First-principles data

1. C3Si [R3m, No. 160], +0.75% equibiaxial strain in (0001): GFN1-xTB (tight binding) V/N 8 Å³/atom
2. CaGeP2 [P3m1, No. 156]: PET-OMat-S (machine-learned potential) compression modulus 39 GPa
3. BaHfO6SrTi [Pmmm, No. 47], -3% [001] uniaxial strain: AM05+U energy relative to the unstrained structure 10.66 meV atom⁻¹, uniaxial tensile stress (negative in compression) -8.429 GPa
4. MoNbS8Ti2 [C2/m, No. 12], +1% equibiaxial strain in (100): PBEsol maximum first-shell Nb–neighbour separation r_max 2.449 angstrom, (100) out-of-plane strain -0.862 %